Calculated properties

Compound, Symmetry, Theory, Result
BaMgAg3, P6_3/mmc, DFT-r2SCAN, mean Bader basin volume (Ba) 27.4 Å³; mean Bader basin volume (Mg) 7.8 Å³; mean Bader basin volume (Ag) 31.2 Å³
Fr2TlCl3, R-3c, r2SCAN+rVV10, mean Bader basin volume (Fr) 42.2 Å³; mean Bader basin volume (Tl) 34.9 Å³; mean Bader basin volume (Cl) 36.9 Å³